DFT results

* Ra3CaTa2O9 (P-3m1): r²SCAN absolute value of eQV_zz/h at the tantalum nucleus 348 MHz, highest pure quadrupole resonance frequency of tantalum 74.6 MHz
* Co4 Pd1 Pt4 (No. 139): r²SCAN absolute value of eQV_zz/h at the palladium nucleus 57.6 MHz, highest pure quadrupole resonance frequency of palladium 17.3 MHz
* Al1 Cu2 Ge1 Te4 (No. 121): r2SCAN+rVV10 absolute value of eQV_zz/h at the aluminum nucleus 2.00 MHz, highest pure quadrupole resonance frequency of aluminum 0.600 MHz, principal component of the electric field gradient at the germanium site 0.43 ×10²¹ V/m², electric field gradient asymmetry η at the germanium nucleus 0.00, absolute value of eQV_zz/h at the germanium nucleus 2.02 MHz, highest pure quadrupole resonance frequency of germanium 0.337 MHz
* C1 In1 Ti2 Zr1 (No. 123): r²SCAN absolute value of eQV_zz/h at the titanium nucleus 69.7 MHz, highest pure quadrupole resonance frequency of titanium 14.8 MHz, principal component of the electric field gradient at the indium site 4.28 ×10²¹ V/m², electric field gradient asymmetry η at the indium nucleus 0.00, absolute value of eQV_zz/h at the indium nucleus 79.9 MHz, highest pure quadrupole resonance frequency of indium 13.3 MHz
* HfTaO3N (P21): r²SCAN absolute value of eQV_zz/h at the tantalum nucleus 1872 MHz, highest pure quadrupole resonance frequency of tantalum 386 MHz, principal component of the electric field gradient at the nitrogen site -1.35 ×10²¹ V/m², electric field gradient asymmetry η at the nitrogen nucleus 0.98, absolute value of eQV_zz/h at the nitrogen nucleus 0.665 MHz, highest pure quadrupole resonance frequency of nitrogen 0.662 MHz
* Li1 Np3 Rb3 Se8 (No. 166): r2SCAN+rVV10 absolute value of eQV_zz/h at the lithium nucleus 0.025 MHz, highest pure quadrupole resonance frequency of lithium 0.013 MHz
* Br1 Cl1 In1 K1 (No. 99): r2SCAN+rVV10 absolute value of eQV_zz/h at the indium nucleus 49.2 MHz, highest pure quadrupole resonance frequency of indium 8.20 MHz, principal component of the electric field gradient at the bromine site -6.38 ×10²¹ V/m², electric field gradient asymmetry η at the bromine nucleus 0.00, absolute value of eQV_zz/h at the bromine nucleus 47.7 MHz, highest pure quadrupole resonance frequency of bromine 23.8 MHz
* In1 Mg1 Y3 (No. 63): r²SCAN absolute value of eQV_zz/h at the indium nucleus 3.42 MHz, highest pure quadrupole resonance frequency of indium 0.540 MHz